crystal & space group & method & E_form [eV/atom] & experiment \\
\hline
YCo2B2 & I4/mmm, tetragonal & PBEsol & -0.63 & - \\
Bi2FeCrO6 & P21 & r2SCAN+U & -1.68 & - \\
ZnNi3O5 & Pbcm & r2SCAN+U & -1.13 & - \\
arsenic dioxide (AsO2) & Pnma, orthorhombic & r2SCAN+rVV10 & -1.27 & As2O4 (phase not stated): formation enthalpy -734.3 kJ/mol, or -1.2684 eV/atom (298 K) \\
Cu6BeSe2 & P-4m2 & PBEsol & -0.08 & - \\
rubidium disilicate (Rb2Si2O5) & R-3, rhombohedral & r2SCAN & -2.71 & Rb2Si2O5 (phase not stated): formation enthalpy -589.3 kcal/mol (298 K) \\
CaNi2Cu2Si & Cmmm & r2SCAN & -0.33 & - \\
half-Heusler HfCoAs & - & r2SCAN & -0.82 & - \\
Rb7Pb7O9(BO3) & R3, rhombohedral & r2SCAN & -1.49 & - \\
strontium monotelluride (SrTe) & P63/mmc, hexagonal & r2SCAN & -1.98 & - \\
CaSi2B2O8 & P-3 & r2SCAN & -2.97 & - \\
aluminium monosulfide (AlS) & Imm2, orthorhombic & r2SCAN & -0.96 & - \\
NaC6 & R3m, rhombohedral & r2SCAN & 0.04 & - \\
tungstic oxide (WO3) & P212121, orthorhombic & r2SCAN & -2.31 & WO3 (P21/c): formation enthalpy -201.45 kcal/mol (298 K, yellow form) \\
Bi2FeInO6 & R3, rhombohedral & r2SCAN+U & -1.56 & - \\
Y4AlS3 & Pm-3m & r2SCAN & -1.79 & - \\
AlB2-type beryllium diboride & - & r2SCAN & 0.15 & BeB2 (phase not stated): formation enthalpy -15.5 kcal/mol, or -0.224 eV/atom (298 K) \\
indium(II) sulfide (InS) & P63/mmc, hexagonal & HSE06+D3 & -0.63 & InS (Pnnm): formation enthalpy -133.9 kJ/mol, or -0.6939 eV/atom (298 K) \\
ZnGa2SnN4 & I-4, tetragonal & HSE06 & -0.25 & - \\
SbB3N3 & P-3, trigonal & r2SCAN+rVV10 & -1.18 & - \\
AgBi8Cu7O8Se2S6 & Pm, monoclinic & r2SCAN+rVV10 & -0.79 & - \\
CrHfAsO6 & P-31c & r2SCAN+U & -2.52 & - \\
AgAuZn2 & Fm-3m & r2SCAN & -0.16 & - \\
BaSrV2O6 & Cmc21 & r2SCAN+U & -2.88 & - \\